Simulation summary

At the r²SCAN+rVV10 level, tetragonal Rb2ReBr5Cl in I4mm shows a formation energy of -1.29 eV per atom.

At the r²SCAN+rVV10 level, rhombohedral Na2TlHoI6 in R3 shows a formation energy of -1.35 eV per atom.

At the r²SCAN+rVV10 level, Cs4TeClF in P21/m shows a formation energy of -1.99 eV per atom.

At the r2SCAN level, tetragonal Ra3OsO7 in P4/mbm shows a formation energy of -2.15 eV per atom.